DFT results

At the PET-MAD-S 1.6 (machine-learned potential) level, Cd2In3GaS8 (space group C2) shows a formation energy of -0.79 eV per atom. According to AM05, a C-for-B substitution in orthorhombic chromium monoboride (1 out of 12) has a density of states within about 0.4 eV of the Fermi level of 0.694 states/eV per atom. According to rVV10, SnWS2TeSe (space group P3m1) has a density of states within about 0.4 eV of the Fermi level of 0.248 states/eV per atom. At the MACE-MPA-0 (machine-learned potential) level, NaAg2Al3O6 (space group C2/m) shows a formation energy of -2.16 eV per atom. At the PBEsol level, a (110)-oriented CoCuAl2 surface (space group P4/mmm) (film thickness 6.0 Å) shows a work function of 4.79 eV. According to PBEsol, a (11-20)-oriented FeCo2 surface (space group P-3m1) (film thickness 3.7 Å) (remark: doubtful) has a density of states within about 0.2 eV of the Fermi level of 1.168 states/eV per atom and a spin polarisation near the Fermi level of -67.38 %. According to LDA, a neutral H interstitial defect in elemental tantalum (space group Im-3m) (supercell size: 32 atoms, reference: pure elements) (remark: doubtful: it includes the strain energy of another functional's geometry) has a formation energy of -0.94 eV. According to r²SCAN, a (100)-oriented titanium orthosilicate surface (space group Cmmm) (film thickness 9.4 Å) has a surface energy of 0.99 J/m². At the r2SCAN+SOC level, a (100)-oriented Ge2SiC surface (space group Pmn2_1) (film thickness 9.3 Å) shows a density of states within about 0.2 eV of the Fermi level of 0.250 states/eV per atom. At the r2SCAN+SOC level, an O-for-C substitution in HfNbCN (space group R3m) (1 out of 7) shows a density of states within about 0.4 eV of the Fermi level of 0.333 states/eV per atom. According to LDA, an isolated sheet of MoSSe (space group P-3m1) (1 layer thick) (remark: doubtful) has an ionization energy of 6.25 eV. According to MS2, ReWS4 (space group Pm) has a density of states within about 0.2 eV of the Fermi level of 0.441 states/eV per atom. According to GLLB-SC, a sheet of 1T-HfS2 (space group P-3m1) (1 layer) has a calculated smallest direct gap of 3.262 eV. At the PET-OMat-S+D3(BJ) (machine-learned potential) level, In3Al3SbP2As3 (space group P31m) shows a volume of 25.5 Å³ per atom. According to PBEsol, a Hf-for-Al substitution in barium aluminum tantalate (space group Fm-3m) (1 out of 4) (remark: doubtful) has a net spin moment of the cell of 0.331 μB and a largest spin moment on one atom of 0.056 μB. According to PBEsol, the (11-20) surface of KSrCO3F (space group P-6m2) (10.5 Å film) has an ionization energy of 5.51 eV. According to PBE, a (11-20)-oriented ordered Mg0.5Cd0.5Te surface (space group R3m) (film thickness 13.9 Å) has a calculated band gap of 1.68 eV. At the r²SCAN level, a (11-20)-oriented Ga13C2 surface (space group R-3m) (film thickness 7.6 Å) shows a density of states within about 0.2 eV of the Fermi level of 0.236 states/eV per atom. According to PBEsol, a Ni-for-Cu substitution in CuInSTe (space group R3m) (1 out of 7) has a substitution energy of 0.01 eV. At the PBE level, YSc2AlN4 (space group C2/m) shows a volume of 11.7 Å³ per atom. According to HSE06+D3(BJ), a (0001)-oriented alpha-quartz silicon(IV) oxide surface (film thickness 5.5 Å) has a calculated band gap of 5.16 eV. Measurements on bulk SiO2 (quartz, P3121) find a band gap of 9.0 eV (approximate). At the LDA level, a (100)-oriented ordered PtGe0.5Si0.5 surface (space group Pmn2_1) (film thickness 7.3 Å) shows a work function of 5.04 eV. According to PBE+D3(BJ), MoWReS6 (space group Cm) has an energy of mixing from Mo2ReS6 and W2ReS6 in the Cm structure of -0.852 meV/atom. At the BLYP level, the (100) surface of HfZrO4 (space group Pmmn) (5.3 Å film) (remark: doubtful: it includes the strain energy of another functional's geometry) shows a surface energy of 1.48 J/m².